According to r²SCAN, rocksalt-structured GaN with 4.17% of its cation sites taken by Li and 8.33% by Zr (zero pressure, one Ga42Zr4Li2N48 SQS) (remark: the same calculation in r2SCAN+rVV10 missed its lab check) has an energy relative to the wurtzite phase of 722.9 meV per formula unit.